DFT results

TASK run on Zn_Hf near the a-HfO2/a-InGaZn4O7 interface, 2.5 Å deep in the a-HfO2 layer measured from interface 1, bonded to 7 O (remark: one site in one model; a metastable level in HSE06; the same calculation in HSE06 missed its lab check) finished: Et − Ev (+1/0), a-InGaZn4O7 = 0.18 eV, Et − Ev (0/-1), a-InGaZn4O7 = 1.02 eV, Et − Ev (-1/-2), a-InGaZn4O7 = 0.46 eV